With r2SCAN, we obtain for Ag3Sb [Pmm2] (+2% uniaxial strain along [001]) (remark: doubtful) a strain energy of 0.978 meV atom⁻¹.
Calculations on tetragonal Cs2SbCl6 [I41/amd, tetragonal] ((100) plane strained biaxially by -1.5%) with PBEsol yield a strain energy of 1.078 meV atom⁻¹ and a mean in-plane stress (negative in compression) of -0.332 GPa.
Calculations on orthorhombic GaVS4 [Cmcm, orthorhombic] ((001) plane strained biaxially by -0.8%) with PBEsol yield a strain energy of 0.841 meV atom⁻¹ and a mean in-plane stress (negative in compression) of -0.791 GPa.
Calculations on monoclinic ordered Sn0.5Si0.5O2 [C2, monoclinic] ((010) plane strained biaxially by -1.2%) with MACE-MPA-0+D3(BJ) (machine-learned potential) yield a strain energy of 1.011 meV atom⁻¹ and a mean in-plane stress (negative in compression) of -0.737 GPa.
With rSCAN, we obtain for rock-salt SnSe ((110) plane strained biaxially by -2.4%) a strain energy of 10.91 meV atom⁻¹ and a mean in-plane stress (negative in compression) of -2.756 GPa.
Calculations on tetragonal ordered Sn0.1Si0.4Ge0.5 [I-4m2, tetragonal] ((001)-plane biaxial strain: +3%, cell clamped out of plane) with PBE yield a strain energy of 18.61 meV atom⁻¹ and a mean in-plane stress (negative in compression) of 4.082 GPa.
Calculations on orthorhombic CsO [Immm, orthorhombic] ((100)-plane biaxial strain: +2%, cell clamped out of plane) with PBEsol yield a strain energy of 2.756 meV atom⁻¹ and a mean in-plane stress (negative in compression) of 0.995 GPa.
Calculations on Ge4Si3C [Cm] (-2.4% biaxial strain in the (001) plane) with PET-MAD-S 1.6 (machine-learned potential) yield a strain energy of 12.41 meV atom⁻¹ and a mean in-plane stress (negative in compression) of -4.591 GPa.
Calculations on trigonal Ti3GeO8 [P3m1, trigonal] ((11-20) plane strained biaxially by +2%) with PBEsol yield a strain energy of 5.673 meV atom⁻¹ and a mean in-plane stress (negative in compression) of 2.059 GPa.
Calculations on trigonal GaAlBAs3 [P3m1, trigonal] ((0001) plane strained biaxially by -0.8%) with LDA yield a strain energy of 1.407 meV atom⁻¹ and a mean in-plane stress (negative in compression) of -1.467 GPa.
Calculations on tetragonal BaSrTa2O6 [P4/mmm, tetragonal] (+1.6% uniaxial deformation along [100], cell otherwise fixed) with PBE yield a strain energy of 3.268 meV atom⁻¹ and a σ_uniaxial (tensile > 0) of 4.761 GPa.
With PET-OMAD-S (machine-learned potential), we obtain for ZrSn3S6Te2 [Cm] (+3.6% biaxial strain in the (001) plane) a strain energy of 11.09 meV atom⁻¹ and a mean in-plane stress (negative in compression) of 1.791 GPa.
Calculations on YAg2 [I4/mmm] (+0.75% shear strain between [110] and [001]) with MACE-MPA-0 (machine-learned potential) yield a strain energy of 0.126 meV atom⁻¹ and a shear stress of 0.245 GPa.
With GFN1-xTB (tight binding), we obtain for monoclinic MoSeS [C2/m, monoclinic] ((100) plane strained biaxially by +2%) (remark: doubtful: it relaxed to a cell whose proportions differ from the given one's by over 8%) a strain energy of 7.830 meV atom⁻¹ and a mean in-plane stress (negative in compression) of 3.181 GPa.
Calculations on La4Ti3O12 [R-3] (-2.25% biaxial strain in the (0001) plane, other dimensions held) with PBEsol yield a strain energy of 17.69 meV atom⁻¹ and a mean in-plane stress (negative in compression) of -10.53 GPa.
Calculations on trigonal InGa3Al2N6 [P3m1, trigonal] ((11-20) plane strained biaxially by -1%) with PET-MAD-S 1.6 (machine-learned potential) yield a strain energy of 2.696 meV atom⁻¹ and a mean in-plane stress (negative in compression) of -3.701 GPa.
Calculations on hexagonal ScTaSbP [P-6m2, hexagonal] (uniaxially strained by +2.4% along [1-100]) with PET-OMat-S (machine-learned potential) yield a strain energy of 2.717 meV atom⁻¹ and a σ_uniaxial (tensile > 0) of 1.819 GPa.
With PET-OMat-S (machine-learned potential), we obtain for 51R-SiC ((0001)-plane biaxial strain: +4.5%, cell clamped out of plane) a strain energy of 67.97 meV atom⁻¹ and a mean in-plane stress (negative in compression) of 20.77 GPa.
With optB88-vdW, we obtain for monoclinic ordered Hf0.5Ti0.5O2 [Pc, monoclinic] (uniaxially strained by +1% along [100]) (remark: doubtful: it includes the strain energy of another functional's geometry) a strain energy of 1.299 meV atom⁻¹.
With MACE-MPA-0 (machine-learned potential), we obtain for cubic Sc6MgCdC2 [Fm-3m, cubic] ((001) plane strained biaxially by +1.5%) a strain energy of 4.235 meV atom⁻¹ and a mean in-plane stress (negative in compression) of 2.304 GPa.
With SevenNet-l3i5 (machine-learned potential), we obtain for orthorhombic HfZrTi2N4 [Pmmm, orthorhombic] ((010) plane strained biaxially by +0.8%) a strain energy of 2.284 meV atom⁻¹ and a mean in-plane stress (negative in compression) of 4.125 GPa.
Calculations on trigonal ordered HgS0.5Se0.5 [P3m1, trigonal] (uniaxially strained by +1% along [0001]) with rev-vdW-DF2 yield a strain energy of 0.463 meV atom⁻¹ and a σ_uniaxial (tensile > 0) of 0.531 GPa.
Calculations on trigonal ordered Sn0.5Ge0.5 [P3m1, trigonal] ((0001) plane strained biaxially by -2%) with PBEsol yield a strain energy of 7.697 meV atom⁻¹ and a mean in-plane stress (negative in compression) of -2.159 GPa.
Calculations on rhombohedral CdZnSn2O6 [R3, rhombohedral] ((0001) plane strained biaxially by +0.5%) with SevenNet-0 (machine-learned potential) yield a strain energy of 0.539 meV atom⁻¹ and a mean in-plane stress (negative in compression) of 1.364 GPa.